At the HISS+SOC level, CsSiTe3 (space group P-1, No. 2) shows an elastic Debye temperature of 113.8 K.